Simulation summary

Task: estimate the r2SCAN+rVV10 result for Ti3PtN (R-3c).
Answer: second-highest principal plasma energy divided by the highest 1, flat-surface solar absorptance 46 %, T<sub>vis</sub> (daylight, 10 nm thick film) 26 %, −Re(ε)/Im(ε) at a wavelength of 1550 nm 0.00, optical reflectivity at a wavelength of 1550 nm 63 % and polarised reflectance contrast ΔR at 1550 nm 5 points

Q: What does r2SCAN give for ZrTa<sub>5</sub>C<sub>5</sub> (No. 12)?
A: The second-highest principal plasma energy divided by the highest is 0.97, the flat-surface solar absorptance is 46 %, the T<sub>vis</sub> (daylight, 10 nm thick film) is 24 %, the −Re(ε)/Im(ε) at a wavelength of 633 nm is 0.00, the optical reflectivity at a wavelength of 633 nm is 49 % and the polarised reflectance contrast ΔR at 633 nm is 6 points.

Task: estimate the r2SCAN result for WCo<sub>3</sub> (No. 187).
Answer: second-highest principal plasma energy divided by the highest 1, flat-surface solar absorptance 31 %, T<sub>vis</sub> (daylight, 200 nm thick film) 0.00 %, −Re(ε)/Im(ε) at a wavelength of 555 nm 0.43, optical reflectivity at a wavelength of 555 nm 68 % and polarised reflectance contrast ΔR at 555 nm 7 points

Q: What does r2SCAN+rVV10 give for Sc<sub>2</sub>CoIn (No. 123)?
A: The second-highest principal plasma energy divided by the highest is 1, the flat-surface solar absorptance is 50 %, the T<sub>vis</sub> (daylight, 10 nm thick film) is 27 %, the −Re(ε)/Im(ε) at a wavelength of 633 nm is 0.00, the optical reflectivity at a wavelength of 633 nm is 44 % and the polarised reflectance contrast ΔR at 633 nm is 6 points.

Task: estimate the r2SCAN result for YMg<sub>2</sub>Pd<sub>5</sub> (No. 139).
Answer: second-highest principal plasma energy divided by the highest 0.87, flat-surface solar absorptance 42 %, T<sub>vis</sub> (daylight, 10 nm thick film) 27 %, −Re(ε)/Im(ε) at a wavelength of 633 nm 0.00, optical reflectivity at a wavelength of 633 nm 50 % and polarised reflectance contrast ΔR at 633 nm 7 points

Task: estimate the r2SCAN result for CoCu3Al6 (P3m1).
Answer: second-highest principal plasma energy divided by the highest 1, flat-surface solar absorptance 45 %, T<sub>vis</sub> (daylight, 10 nm thick film) 19.8 %, −Re(ε)/Im(ε) at a wavelength of 555 nm 0.00, optical reflectivity at a wavelength of 555 nm 49 % and polarised reflectance contrast ΔR at 555 nm 2 points

Task: estimate the r2SCAN result for Bi<sub>3</sub>GeSe<sub>6</sub> (No. 146).
Answer: second-highest principal plasma energy divided by the highest 1, flat-surface solar absorptance 55 %, −Re(ε)/Im(ε) at a wavelength of 1064 nm 0.00, optical reflectivity at a wavelength of 1064 nm 39 % and polarised reflectance contrast ΔR at 1064 nm 2 points

Task: estimate the r2SCAN result for LiPt<sub>7</sub> (No. 225).
Answer: second-highest principal plasma energy divided by the highest 1, flat-surface solar absorptance 19 %, T<sub>vis</sub> (daylight, 10 nm thick film) 20 %, −Re(ε)/Im(ε) at a wavelength of 532 nm 1.34, optical reflectivity at a wavelength of 532 nm 77 % and polarised reflectance contrast ΔR at 532 nm 0 points

Q: What does r2SCAN+rVV10 give for Ga<sub>2</sub>BiAs (No. 115) (remark: only rough, in a semimetal)?
A: The second-highest principal plasma energy divided by the highest is 1.

Q: What does r2SCAN+rVV10 give for BaSnSb<sub>2</sub> (No. 140)?
A: The second-highest principal plasma energy divided by the highest is 0.83, the flat-surface solar absorptance is 58 %, the T<sub>vis</sub> (daylight, 10 nm thick film) is 24 %, the −Re(ε)/Im(ε) at a wavelength of 1550 nm is 0.00, the optical reflectivity at a wavelength of 1550 nm is 36 % and the polarised reflectance contrast ΔR at 1550 nm is 5 points.

Task: estimate the r2SCAN result for Ta<sub>2</sub>Cr<sub>2</sub>C<sub>3</sub> (No. 166).
Answer: second-highest principal plasma energy divided by the highest 1, flat-surface solar absorptance 40 %, T<sub>vis</sub> (daylight, 10 nm thick film) 19 %, −Re(ε)/Im(ε) at a wavelength of 633 nm 0.26, optical reflectivity at a wavelength of 633 nm 68 % and polarised reflectance contrast ΔR at 633 nm 3 points

Task: estimate the r2SCAN result for La<sub>4</sub>Mg<sub>3</sub>Co<sub>2</sub> (No. 10).
Answer: second-highest principal plasma energy divided by the highest 0.97, flat-surface solar absorptance 40 %, T<sub>vis</sub> (daylight, 200 nm thick film) 0.00 %, −Re(ε)/Im(ε) at a wavelength of 555 nm 0.27, optical reflectivity at a wavelength of 555 nm 56 % and polarised reflectance contrast ΔR at 555 nm 1 points

Task: estimate the r2SCAN result for Sc<sub>2</sub>CoGe<sub>2</sub> (No. 12).
Answer: second-highest principal plasma energy divided by the highest 0.89, flat-surface solar absorptance 50 %, T<sub>vis</sub> (daylight, 10 nm thick film) 28 %, −Re(ε)/Im(ε) at a wavelength of 633 nm 0.00, optical reflectivity at a wavelength of 633 nm 46 % and polarised reflectance contrast ΔR at 633 nm 1 points

Q: What does r2SCAN+rVV10 give for Sn2TeSe (Pm) (remark: only rough, in a semimetal)?
A: The second-highest principal plasma energy divided by the highest is 0.97.

Task: estimate the r2SCAN result for Zr<sub>4</sub>Ta<sub>2</sub>C<sub>5</sub> (No. 12).
Answer: second-highest principal plasma energy divided by the highest 0.77, flat-surface solar absorptance 48 %, T<sub>vis</sub> (daylight, 10 nm thick film) 30 %, −Re(ε)/Im(ε) at a wavelength of 633 nm 0.00, optical reflectivity at a wavelength of 633 nm 49 % and polarised reflectance contrast ΔR at 633 nm 10 points

Task: estimate the r2SCAN result for HfNi<sub>12</sub>Zn<sub>3</sub> (No. 123).
Answer: second-highest principal plasma energy divided by the highest 1, flat-surface solar absorptance 35 %, T<sub>vis</sub> (daylight, 10 nm thick film) 22 %, −Re(ε)/Im(ε) at a wavelength of 633 nm 0.49, optical reflectivity at a wavelength of 633 nm 66 % and polarised reflectance contrast ΔR at 633 nm 1 points